SiO2 (Cc) by r2SCAN meta-GGA -> static dielectric constant 3.8; vs expt.: SiO2 (amorphous, fused quartz): static permittivity 3.9 (at 1 MHz)
MgCuPdAu (Pmmm) by PET-OMAD-S (machine-learned potential) -> lowest ω_opt(Γ) (< 0 if imaginary) 116.2 cm-1
In3AlO6 (P-6m2), -0.8% uniaxial strain along [11-20] by HSE06 hybrid DFT -> calculated min. direct gap 3.253 eV, E_strain 0.438 meV atom⁻¹, applied uniaxial stress (σ > 0 for tension) -1.311 GPa
Ba2TlTaO6 (Fm-3m) by HSE06 hybrid DFT -> calculated electronic band gap 4.05 eV
SrCaY2Au4Zn4 (C2/m) by HISS -> calculated electronic band gap 0.00 eV
Hg3PbS3Te (Pmn21) by GGA-PBEsol -> E_f -0.21 eV atom⁻¹
RaSr2Se3 (P-3m1), -1% biaxial strain in the (11-20) plane by r2SCAN meta-GGA -> lowest ω_opt(Γ) (< 0 if imaginary) 59.16 cm-1, ⟨ε∞⟩ 4.739, n_avg (long-wavelength limit, mean over directions) 2.177
TlHfS2Cl (P21/m) by GGA-PBEsol -> E_f -1.35 eV atom⁻¹
Hf2TiSe3Te3 (P3m1), +4.5% uniaxial strain along [11-20], other dimensions held by rVV10 (remark: without LO-TO splitting) -> highest optical phonon frequency at Γ 231 cm-1
Ta4Nb4NiPd3 (I4mm) by r2SCAN meta-GGA -> electronic density of states near the Fermi level (within about 0.4 eV) 0.757 states/eV per atom, TaNbPd–TaNbNi mixing energy (P4/nmm endmembers as reference) 11.56 meV atom⁻¹
Mo3Rh5 (Amm2) by HSE06 hybrid DFT -> electronic density of states near the Fermi level (within about 0.4 eV) 0.544 states/eV per atom
Ni2In3 (P-3m1), +0.8% uniaxial strain along [11-20] by MACE-MPA-0 (machine-learned potential) (remark: without LO-TO splitting) -> highest optical phonon frequency at Γ 192 cm-1
HfSiC2 (P63mc) by GGA-PBEsol -> hole effective mass mh* harmonically averaged over directions 0.371 m_e, G_VRH 55.18 GPa, E_Hill 149.7 GPa, C11 289.3 GPa, C12 101.9 GPa
Mg5ZnO6 (P-6m2) by DFT-LDA -> calculated min. direct gap 3.063 eV
BiTiO3 (R-3c) by SCAN+rVV10 -> electronic density of states near the Fermi level (within about 0.2 eV) 0.388 states/eV per atom
SrNi2As2 (I4/mmm) by WC -> electronic density of states near the Fermi level (within about 0.2 eV) 0.646 states/eV per atom
CaAg (Cmcm), on the lattice of YAg by HSE06 hybrid DFT -> lowest ω_opt(Γ) (< 0 if imaginary) 81.39 cm-1
Al2CO (I-42d), -2% uniaxial strain along [100] by r2SCAN meta-GGA -> E_strain 1.369 meV atom⁻¹, applied uniaxial stress (σ > 0 for tension) -1.836 GPa
Zr2PtPdGe2 (P-6m2) by DFT-LDA (remark: doubtful: it includes the strain energy of another functional's geometry) -> E_f -0.87 eV atom⁻¹
ScCuS2 (P-421m) by GAM (remark: without LO-TO splitting) -> highest optical phonon frequency at Γ 335 cm-1
Rb2Sb2STe3 (P1) by r²SCAN+D3(BJ)-ATM (remark: doubtful: it includes the strain energy of another functional's geometry) -> E_f -0.66 eV atom⁻¹
ScGaN2 (R-3m), +1% uniaxial strain along [0001] by GGA-PBEsol -> E_strain 1.191 meV atom⁻¹, applied uniaxial stress (σ > 0 for tension) 3.900 GPa
Nb5Ag (Cmmm), +3% uniaxial strain along [100] by vdW-DF -> calculated electronic band gap 0.00 eV
GaAlN2 (P4/nmm), +1.6% biaxial strain in the (001) plane by DFT-LDA -> volume per atom 8.9 A^3/atom
WAu5 (P2/m) by HSE06 hybrid DFT (remark: doubtful: the cells may be in different spin or electronic states, so their differences needn't come from the stated change) -> volume per atom 17.1 A^3/atom
RbCdInBr6 (P312) by SevenNet-l3i5 (machine-learned potential) -> G_VRH 4.83 GPa, E_Hill 12.70 GPa, C11 24.13 GPa, C12 12.72 GPa, C13 6.14 GPa, C33 13.28 GPa
Mg4AlNbO8 (F-43m) by LAK -> E_f -3.11 eV atom⁻¹
Sc2GeC (R3m) by r2SCAN meta-GGA -> density ρ 4.353 g/cm^3, mean NN distance 2.446 Å, a 3.300 Å, lattice constant c 21.18 Å, mean distance between the scandium site and the 3 closest atoms 2.273 Å
NbWS3Se (P3m1) by r²SCAN+rVV10 -> calculated electronic band gap 0.00 eV
CuHg2GaSe4 (I-4), +1.5% shear strain between [110] and [001] by HISS+SOC -> calculated electronic band gap 0.84 eV
AsSeCl (P3m1), at 4 GPa by rVV10 -> volume per atom 22.6 A^3/atom
Ga3AlNP3 (Pmm2) by PBEsol0 -> calculated electronic band gap 2.15 eV